r²SCAN, for one domain at 0 K run on Ag2MnS4Sn (I-4) finished: abs(d_33) = 0.0 pC/N
Boltzmann equation in r²SCAN run on AsCuIn2Te2 (I-4m2) finished: proportion of κ_L due to wave-like phonon tunnelling at 300 K (Boltzmann equation, r2SCAN) = 0.78 %, mean fractional phonon linewidth at T = 300 K from r²SCAN Boltzmann transport calculations = 1.26 %